We ran DFT (PBEsol) on the (0001) surface of BiF3 (P-3c1) (3.6 Å film) and found that its ionization energy is 8.19 eV.

We ran PET-MAD-S 1.6 (machine-learned potential) on a neutral Sn vacancy in AgInSn (P2/m) (24-atom cell, from the pure elements) and found that its defect formation energy is 0.42 eV.

When a Ca2Cu3(11-20) slab (P-3m1, No. 164) (thickness t = 8.2 Å) is calculated with v2-sregTM, the electronic DOS in a window of about ±0.2 eV centered on the Fermi energy is 0.582 states/eV per atom.

When ordered In0.5Al0.5Se0.75Te0.25 (Pm, No. 6) is calculated with MACE-MPA-0+D3(BJ) (machine-learned potential), the GH is 13.09 GPa, the polycrystalline Young's modulus (Hill) is 32.25 GPa, the frequency of the highest optical mode at Γ in the computed cell is 317.7 cm⁻¹ and the Voigt-Reuss-Hill Poisson ratio ν_VRH is 0.232.

When the (10-10) surface of Ti2V4W3 (P-3m1) (11.3 Å film) is calculated with hybrid DFT (HSE06), the electronic DOS in a window of about ±0.2 eV centered on the Fermi energy is 0.895 states/eV per atom.

When Bi3AsSe3 (P2_1/m, No. 11) is calculated with MACE-MPA-0+D3(BJ) (machine-learned potential), the GH is 16.96 GPa, the polycrystalline Young's modulus (Hill) is 44.64 GPa, the Voigt-Reuss-Hill Poisson ratio ν_VRH is 0.316, the polycrystalline longitudinal elastic wave velocity vl is 2.871 km s⁻¹, the transverse wave speed cT in a polycrystalline solid is 1.488 km s⁻¹ and the Debye temperature from elastic constants is 161.2 K.

When a Si_Al center in MgAu8Al2 (P-1, No. 2) (1 in every 6 substituted) is calculated with DFT (r2SCAN), the lattice constant a is 4.272 angstrom, the cell length b is 6.877 angstrom, the cell parameter along the c axis is 7.697 angstrom, the mean dopant–neighbour distance over the 12 closest atoms is 2.936 angstrom and the relative variation of the volume per atom is 1.687 %.

When a Co3CuAl2(11-20) slab (P3m1, No. 156) (thickness t = 7.8 Å) is calculated with DFT (PBEsol), the electronic DOS in a window of about ±0.2 eV centered on the Fermi energy is 0.920 states/eV per atom, the spin polarisation of the electronic states near the Fermi level is -46.22 % and the largest atomic spin magnetic moment is 1.497 Bohr magnetons.

We ran DFT (PBEsol) on B substituting for Zn in HgZnSe2 (P-4m2) (1 in 8) and found that its energy of substitution is 2.65 eV.

When a Cd_Mg center in ordered Mg0.2Hg0.4Zn0.4Se (I-4m2, No. 119) (1 in every 5 substituted) is calculated with hybrid DFT (HSE06), the lattice constant a is 4.196 angstrom, the cell parameter along the c axis is 29.87 angstrom, the mean dopant–neighbour distance over the 4 closest atoms is 2.641 angstrom and the relative variation of the volume per atom is 0.393 %.

When wurtzite-stannite Cu2HgSiS4 is calculated with DFT (PBEsol), the volume is 18.7 A^3/atom.

When a Sr2Ag2Ga(100) slab (C2/c, No. 15) (thickness t = 20.0 Å) is calculated with AM05, the electronic DOS in a window of about ±0.2 eV centered on the Fermi energy is 0.589 states/eV per atom.

We ran DFT (LDA) on a Sr3Co2O4Cl2(101) slab (I4/mmm, No. 139) (thickness t = 11.4 Å) (remark: doubtful) and found that its electronic DOS in a window of about ±0.2 eV centered on the Fermi energy is 0.643 states/eV per atom.

When ordered Hf2Zr1.5Ti1.5Rh (R-3m, No. 166) is calculated with SOGGA, the formation enthalpy is -0.25 eV per atom.

We ran hybrid DFT (HSE06) on MoSeTe (P6_3mc, No. 186) and found that its effective mass of electrons is 0.49 m_0.

When the (100) surface of Pb2Sn2SeTe3 (C2/m) (21.8 Å film) is calculated with optB86b-vdW (remark: doubtful: it includes the strain energy of another functional's geometry), the surface energy per unit area is 0.58 J/m2.

We ran PET-MAD-S 1.6 (machine-learned potential) on K2PdS2 (Cmc2_1, No. 36) and found that its GH is 15.41 GPa, its polycrystalline Young's modulus (Hill) is 40.47 GPa, its Voigt-Reuss-Hill Poisson ratio ν_VRH is 0.314, its polycrystalline longitudinal elastic wave velocity vl is 4.127 km s⁻¹, its transverse wave speed cT in a polycrystalline solid is 2.151 km s⁻¹ and its Debye temperature from elastic constants is 245.7 K.

When an ordered PbS0.4Se0.6(100) slab (Immm, No. 71) (thickness t = 8.5 Å) is calculated with HSEsol, the CBM depth below vacuum is 3.43 eV.

We ran DFT (r2SCAN) on an Au_Pd^× center in PdAu (C2/m, No. 12) (36-atom host supercell) and found that its avg. 1NN radial relaxation around the defect (+ outward, − inward) is 0.017 angstrom and its greatest distance moved by any host atom is 0.032 angstrom.

We ran DFT (r2SCAN) on a MgSc5Ir4(110) slab (P4/mmm, No. 123) (thickness t = 8.9 Å) and found that its electronic DOS in a window of about ±0.2 eV centered on the Fermi energy is 0.686 states/eV per atom.

We ran HISS on a Nb8Ge(110) slab (Fmmm, No. 69) (thickness t = 8.3 Å) and found that its electronic DOS in a window of about ±0.2 eV centered on the Fermi energy is 0.621 states/eV per atom.

We ran AM05 on a Hf_i^× center in HfZr2Pt4Sb4 (I-42m, No. 121) (33 atoms per supercell, pure elements as reference) (remark: doubtful: it includes the strain energy of another functional's geometry) and found that its defect formation energy is 0.62 eV.

We ran PET-OMat-S (machine-learned potential) on Sc8Co3Au3Cu2 (I4/mmm, No. 139) and found that its transverse wave speed cT in a polycrystalline solid is 2.139 km s⁻¹ and its Debye temperature from elastic constants is 275.3 K.

We ran r2SCAN+rVV10 on a Fe2Ni5(100) slab (C2/c, No. 15) (thickness t = 10.9 Å) and found that its calculated band-gap energy is 0.00 eV.